Calculated properties

At the ωB97M-V//r2SCAN+rVV10 with a CCSD(T) cluster correction level, the reaction O-SiMe3* + AlCl3 → O-AlCl2* + SiMe3Cl (inhibitor's displacement; following O-H* + SiMe3(NMe2) → O-SiMe3* + HNMe2; the grafted Si is bonded to one O of the surface) on hydroxylated (101) surface of α-cristobalite SiO₂, 4.9 OH nm⁻², all single silanols (surface supercell of 1.63 nm²) (remark: not checked against measurements; a higher saddle may lie on the way; other bonds change too) shows an activation barrier (largest rise from a minimum to a saddle) of 1.43 eV and a reverse barrier (largest rise from a minimum to a saddle) of 1.20 eV.
At the HSE06-D3(BJ)//r2SCAN+rVV10 level, the etch step (*Si)2SiI2 → the surface without it + SiI2(g) (SiI2 leaving; once the site has reacted with 1 HI) on H-terminated Si(100)-(2×1) (one H per dimer atom) (in-plane cell area of 1.18 nm²) (remark: r2SCAN+rVV10 missed its lab check on barriers; no saddle was found) shows an activation barrier of 3.68 eV.
According to rev-vdW-DF2//r2SCAN+rVV10, the reaction GeH3CH3(g) → GeH2CH3* + H* (dissociative adsorption) at neighbouring atoms of two dimers in one row (bare Ge and bare Ge) on adsorbate-free Ge(001)-(2×1) (surface supercell of 2.56 nm²) (remark: r2SCAN+rVV10 missed its lab check on barriers) has an activation barrier (from the adsorbed state) of 0.64 eV, a transition-state energy (relative to the separated reactants) of 0.19 eV, a reverse barrier of 1.39 eV and an overall barrier (largest rise from any state to a later one) of 0.64 eV.